We ran LDA (VWN) on the (0001) intermetallic Cu₃Sn surface [P6₃/mmc, hexagonal] (d_slab = 8.6 Å) (remark: doubtful: it includes the strain energy of another functional's geometry) and found that its surface energy is 1.36 J/m².
When a thin (100)-oriented layer of intermetallic AuAl (approx. thickness 13 Å, Tl instead of the outermost Al) is calculated with DFT (r2SCAN), the density of states within about 0.2 eV of the Fermi level is 0.371 states/eV per atom.
When the (112̄0) surface plane of bismuth arsenide (BiAs) [R3m, rhombohedral] (d_slab = 8.4 Å) is calculated with DFT (PBE), the ionization potential is 4.42 eV.
We ran rigid-ion Morse (force field) on Ti2GeO6 [C2] and found that its volume is 18.5 Å³ per atom.